Crystal	Symmetry	Functional	m_e* [m₀]
SrBe(OH)4	I4_1/acd	r²SCAN	0.53